Task: estimate the DFT (LDA) result for wurtzite CdTe (P63mc).
Answer: average electron effective mass 0.06 m_0
When CdTe (F-43m) is measured, the electron mass is 0.11 m_e (298 K).